Computed values

| crystal | space group | system | functional | remark | result |
|---|---|---|---|---|---|
| ordered Hf0.5Ti1.5Zn | P-3m1, #164 | - | r2SCAN-L | doubtful: it includes the strain energy of another functional's geometry | formation enthalpy -0.14 eV per atom |
| W2Mo2S7Se | P3m1, #156 | +1.5% biaxial strain in the (0001) plane | PET-OMAD-S+D3(BJ) (machine-learned potential) | without LO-TO splitting | highest optical phonon frequency at Γ 454 cm^-1 |